r2SCAN+rVV10 predicts that the reaction Se-Se + H2S → Se-SH + H-Se of one molecule with one Se-Se bond in amorphous phase of GeSe2 (at one 2.36 Å bond picked as typical, with the attacked Se bonded to 1 Ge and 1 Se, and the leaving Se to 1 Se and 1 Ge at an angle of 101° to the bond, in the product) (remark: a learned potential made the glass) has a q_Bader(attacked Se) of -0.10 e, a Bader effective charge of the departing Se atom of -0.22 e, a Bader charge q of the S from the incoming molecule of -0.10 e and an AIM charge on the hydrogen atom being transferred of -0.02 e.